formula & system & functional & isotropic ¹³C hyperfine coupling a [MHz] & axial ¹³C hyperfine coupling b (A∥ = a + 2b) [MHz] & net spin on the atom (in its Voronoi cell) [electrons] & net s spin on the atom (in its PAW sphere) [electrons] & net p spin on the atom (in its PAW sphere) [electrons] \\
\hline
diamond (C) & complex formed by substitutional O and substitutional Ge, charge +1, spin 1/2, about Cs symmetry, nucleus: C with 4 C at 1.48 to 1.55 Å, 1.48 Å from the atom with the most spin, mean of 2 alike & HSE06 & -26.9 & 1.44 & 0.000 & -0.004 & -0.015 \\